Calculated properties

compound; case; theory; remark; result
α-cristobalite SiO2(101) with 4.9 single silanols per nm²; reaction O-H* + AsCl3 → O-AsCl2* + HCl (first ligand exchange), 1.63 nm² cell; transition-state theory on rev-vdW-DF2//r2SCAN+rVV10; r2SCAN+rVV10 missed its lab check on barriers; "log10 reaction rate (s⁻¹ per free site, from the gas, 1 Torr, 100 °C) -5.0; log10 reaction rate (s⁻¹ per free site, from the gas, 1 Torr, 200 °C) -3.9; log10 reaction rate (s⁻¹ per free site, from the gas, 1 Torr, 300 °C) -3.1; log10 reaction rate (s⁻¹ per free site, from the gas, 1 Torr, 400 °C) -2.6; log10(k/s⁻¹) from the adsorbed state at 100 °C 0.3; log10(k/s⁻¹) from the adsorbed state at 200 °C 2.7"
hydrogen-terminated germanium (110) with one Ge-H bond per top-layer atom; etch step (*Ge)(*GeH)2GeCl + HF(g) → (*Ge)(*GeH)GeClF + *GeH2 (HF breaking the Ge-Ge chain bond), 1.36 nm² cell; transition-state theory on rev-vdW-DF2//r2SCAN+rVV10; r2SCAN+rVV10 missed its lab check on barriers; "log10 reaction rate (s⁻¹ per free site, from gas, 1 Torr, 25 °C) -27.8; log10 reaction rate (s⁻¹ per free site, from gas, 1 Torr, 250 °C) -14.5; log10 reaction rate (s⁻¹ per free site, from gas, 1 Torr, 600 °C) -7.3; log10(k/s⁻¹) for barrier crossing from the adsorbed state at 25 °C -23.1; log10(k/s⁻¹) for barrier crossing from the adsorbed state at 250 °C -7.9; log10(k/s⁻¹) for barrier crossing from the adsorbed state at 600 °C 0.2"
hydrogen-terminated silicon (110) with one Si-H bond per top-layer atom; etch step (*Si)(*SiH)2SiH + NF2(g) → (*Si)(*SiH)2Si• + NHF2(g) (NF2• taking H), 1.25 nm² cell; transition-state theory on r2SCAN+rVV10; "this method missed its lab check on barriers; semilocal DFT tends to lower or remove radicals' barriers"; "log10 reaction rate (s⁻¹ per free site, from gas, 1 Torr, 25 °C) -2.1; log10 reaction rate (s⁻¹ per free site, from gas, 1 Torr, 250 °C) 0.0; log10 reaction rate (s⁻¹ per free site, from gas, 1 Torr, 600 °C) 1.2; log10(k/s⁻¹) for barrier crossing from the adsorbed state at 25 °C 5.9"
SnF4 (001); "ligand transfer F* + BCl3 → Cl* + BFCl2, which hands Cl to a top Sn atom (originally bonded to 6 F; already with 2 Cl in place of as many F), 1.65 nm² cell"; transition-state theory on RPBE//r2SCAN+rVV10; "r2SCAN+rVV10 missed its lab check on barriers; this method's largest rise lies between other states"; "log10 of the rate per empty site in s⁻¹ for gas-phase reactant at 1 Torr crossing the barrier at 150 °C -8.8; log10 of the rate per empty site in s⁻¹ for gas-phase reactant at 1 Torr crossing the barrier at 250 °C -7.1; log10 of the rate per empty site in s⁻¹ for gas-phase reactant at 1 Torr crossing the barrier at 350 °C -5.8"
(10-10) surface of β-Si3N4 terminated by NH2 (4.5 nm⁻²) and NH (4.5 nm⁻²); "etch step (*N)Si(OH)3 + H2O(g) → *NH + Si(OH)4(g) (H2O breaking the last Si-N back bond; once the site has reacted with 2 H2O; the site also has a dative bond to *NH2), 1.32 nm² cell"; transition-state theory on HSE06-D3(BJ)//r2SCAN+rVV10; "r2SCAN+rVV10 missed its lab check on barriers; a barrierless path may exist; a higher saddle may lie on the way; a lower path may exist"; "log10 reaction rate (s⁻¹ per free site, from gas, 1 Torr, 250 °C) -3.3; log10 reaction rate (s⁻¹ per free site, from gas, 1 Torr, 600 °C) -1.1; log10(k/s⁻¹) for barrier crossing from the adsorbed state at 25 °C -7.8; log10(k/s⁻¹) for barrier crossing from the adsorbed state at 250 °C 0.8; log10(k/s⁻¹) for barrier crossing from the adsorbed state at 600 °C 5.4"
amorphous Si2N2O with 1.7 NH2, 3.4 OH and 3.4 NH per nm²; etch step (*N)(*O)2Si(NH2) + H2O(g) → (*O)2Si(NH2)(OH) + *NH (H2O breaking the Si-N back bond), at the Si that starts bonded to O at 1.63, O at 1.64, N at 1.71 and N at 1.72 Å, whose 1.72 Å bond breaks, 1.18 nm² cell; transition-state theory on r2SCAN+rVV10; "this method missed its lab check on barriers; a higher saddle may lie on the way; its edge-sharing tetrahedra may be unusually reactive; one patch of a glass that a learned potential made; one site of one small amorphous model; the surface is metastable, as it has a lower form"; "log10 reaction rate (s⁻¹ per free site, from gas, 1 Torr, 250 °C) -4.8; log10 reaction rate (s⁻¹ per free site, from gas, 1 Torr, 600 °C) -2.1; log10(k/s⁻¹) for barrier crossing from the adsorbed state at 25 °C -12.9; log10(k/s⁻¹) for barrier crossing from the adsorbed state at 250 °C -2.0; log10(k/s⁻¹) for barrier crossing from the adsorbed state at 600 °C 3.8"
GaN(10-10), with one NH2 on each top Ga and one H on each top N; reaction N-H* + WF6 → N-WF5* + HF (first ligand exchange), 0.99 nm² cell; transition-state theory on RPBE//r2SCAN+rVV10; "r2SCAN+rVV10 missed its lab check on barriers; other bonds change too"; log10 reaction rate (s⁻¹ per free site, from the gas, 1 Torr, 400 °C) -4.6
hydroxylated alpha-Al2O3 (0001) surface with 15.3 bridging OH groups per square nanometre; reaction Cr(CO)6 → Cr(CO)5* + CO (neutral ligand's displacement), 1.37 nm² cell; transition-state theory on ωB97M-V//r2SCAN+rVV10; "not checked against measurements; the saddle may be that of another motion"; "base-10 logarithm of the per-site rate (s⁻¹, per free site) of barrier crossing from the gas at 1 Torr and 100 °C -11.4; base-10 logarithm of the per-site rate (s⁻¹, per free site) of barrier crossing from the gas at 1 Torr and 200 °C -8.5; base-10 logarithm of the per-site rate (s⁻¹, per free site) of barrier crossing from the gas at 1 Torr and 300 °C -6.6; base-10 logarithm of the per-site rate (s⁻¹, per free site) of barrier crossing from the gas at 1 Torr and 400 °C -5.2; log10(k/s⁻¹) from the adsorbed state at 100 °C -5.3; log10(k/s⁻¹) from the adsorbed state at 200 °C -1.3"
otherwise clean 2×2-reconstructed InP(111)A; "reaction H2(g) + CH3* → H* + CH4(g) (exchange with a surface group; the molecule's H atom bonds to the surface group's C atom, and the rest of the molecule stays on the surface) at a surface In atom, a neighbouring P bears H, 1.80 nm² cell"; transition-state theory on r2SCAN+rVV10; not checked against measurements; "base-10 logarithm of the per-site rate (s⁻¹, per free site) of barrier crossing from the gas at 1 Torr and 400 °C -5.5; base-10 logarithm of the per-site rate (s⁻¹, per free site) of barrier crossing from the gas at 1 Torr and 550 °C -3.9; base-10 logarithm of the per-site rate (s⁻¹, per free site) of barrier crossing from the gas at 1 Torr and 700 °C -2.8"
(2×2) reconstruction of clean GaAs(111)A; "reaction Si2H6(g) → SiH3* + SiH3* (dissociative adsorption; SiH3 goes to the Ga atom and SiH3 to the As atom) at two bonded surface atoms (bare Ga and bare As), 1.66 nm² cell"; transition-state theory on RPBE//r2SCAN+rVV10; r2SCAN+rVV10 missed its lab check on barriers; "base-10 logarithm of the per-site rate (s⁻¹, per free site) of barrier crossing from the gas at 1 Torr and 400 °C -14.5; base-10 logarithm of the per-site rate (s⁻¹, per free site) of barrier crossing from the gas at 1 Torr and 550 °C -11.6; base-10 logarithm of the per-site rate (s⁻¹, per free site) of barrier crossing from the gas at 1 Torr and 700 °C -9.5"
bare bixbyite Y2O3(111) slab; "etch step *Y + *OH + HF(g) → *Y-F + H2O(g) (HF turning OH into H2O; once the site has reacted with 1 HF), 1.94 nm² cell"; transition-state theory on HSE06-D3(BJ)//r2SCAN+rVV10; "not checked against measurements; a higher saddle may lie on the way; the barrier may be largely the molecule's release from another site"; "log10 reaction rate (s⁻¹ per free site, from gas, 1 Torr, 600 °C) 3.4; log10(k/s⁻¹) for barrier crossing from the adsorbed state at 25 °C -5.2; log10(k/s⁻¹) for barrier crossing from the adsorbed state at 250 °C 2.7; log10(k/s⁻¹) for barrier crossing from the adsorbed state at 600 °C 6.9"
unpassivated GaP(110) surface; etch step CCl4(g) → CCl3 (near the surface, with no covalent bond to it) + Cl (on 1 Ga) (CCl4 breaking its C-Cl bond), 1.25 nm² cell; transition-state theory on rev-vdW-DF2//r2SCAN+rVV10; not checked against measurements; "log10 of the rate per empty site in s⁻¹ for gas-phase reactant at 1 Torr crossing the barrier at 25 °C 0.9; log10 of the rate per empty site in s⁻¹ for gas-phase reactant at 1 Torr crossing the barrier at 250 °C 1.5; log10 of the rate per empty site in s⁻¹ for gas-phase reactant at 1 Torr crossing the barrier at 600 °C 2.0; log10(k/s⁻¹) from the adsorbed state at 25 °C 5.5; log10(k/s⁻¹) from the adsorbed state at 250 °C 8.7; log10(k/s⁻¹) from the adsorbed state at 600 °C 10.4"
clean GaSb(110); "reaction SiH4(g) → SiH3* + H* (dissociative adsorption; SiH3 goes to the Ga atom and H to the Sb atom) at two bonded surface atoms (bare Ga and bare Sb), 1.58 nm² cell"; transition-state theory on RPBE//r2SCAN+rVV10; r2SCAN+rVV10 missed its lab check on barriers; "base-10 logarithm of the per-site rate (s⁻¹, per free site) of barrier crossing from the gas at 1 Torr and 400 °C -6.2; base-10 logarithm of the per-site rate (s⁻¹, per free site) of barrier crossing from the gas at 1 Torr and 550 °C -4.4; base-10 logarithm of the per-site rate (s⁻¹, per free site) of barrier crossing from the gas at 1 Torr and 700 °C -3.1"
(11-20) surface of 4H-SiC with H adsorbed on the remaining sites; "reaction SiH3CH3(g) → SiH2CH3* + H* (dissociative adsorption; SiH2CH3 goes to the C atom and H to the Si atom) at two bonded surface atoms (bare Si and bare C), 1.07 nm² cell"; transition-state theory on r2SCAN+rVV10; this method missed its lab check on barriers; "log10 reaction rate (s⁻¹ per free site, from the gas, 1 Torr, 1100 °C) 2.5; log10 reaction rate (s⁻¹ per free site, from the gas, 1 Torr, 1350 °C) 2.5; log10 reaction rate (s⁻¹ per free site, from the gas, 1 Torr, 1600 °C) 2.4; log10(k/s⁻¹) from the adsorbed state at 1100 °C 10.5; log10(k/s⁻¹) from the adsorbed state at 1350 °C 10.7; log10(k/s⁻¹) from the adsorbed state at 1600 °C 10.8"
hydroxylated monoclinic-phase HfO2(-111) at 2.3 terminal plus 2.3 bridging OH per nm²; "reaction O-SiH(NMe2)2* + H2O → O-SiH(NMe2)(OH)* + HNMe2 (co-reactant's ligand exchange; following O-H* + SiH(NMe2)3 → O-SiH(NMe2)2* + HNMe2; the grafted Si is bonded to one O of the surface), 1.31 nm² cell"; transition-state theory on HSE06-D3(BJ)//r2SCAN+rVV10; "r2SCAN+rVV10 missed its lab check on barriers; a higher saddle may lie on the way; the barrier may be largely the molecule's release from another site"; "log10 reaction rate (s⁻¹ per free site, from the gas, 1 Torr, 300 °C) 3.4; log10 reaction rate (s⁻¹ per free site, from the gas, 1 Torr, 400 °C) 3.0; log10(k/s⁻¹) from the adsorbed state at 100 °C -0.6; log10(k/s⁻¹) from the adsorbed state at 200 °C 2.1; log10(k/s⁻¹) from the adsorbed state at 300 °C 3.8; log10(k/s⁻¹) from the adsorbed state at 400 °C 5.0"
bare ZnS(110) of the F4̄3m zinc-blende polymorph; etch step SOCl2(g) → Cl (on 1 Zn) + SOCl (on 1 S) (SOCl2 breaking its S-Cl bond), 1.22 nm² cell; transition-state theory on ωB97M-V//r2SCAN+rVV10; "not checked against measurements; the saddle may be that of another motion"; "log10 of the rate per empty site in s⁻¹ for gas-phase reactant at 1 Torr crossing the barrier at 25 °C 4.3; log10 of the rate per empty site in s⁻¹ for gas-phase reactant at 1 Torr crossing the barrier at 250 °C 2.9; log10 of the rate per empty site in s⁻¹ for gas-phase reactant at 1 Torr crossing the barrier at 600 °C 2.3; log10(k/s⁻¹) from the adsorbed state at 25 °C 4.9; log10(k/s⁻¹) from the adsorbed state at 250 °C 8.3; log10(k/s⁻¹) from the adsorbed state at 600 °C 10.2"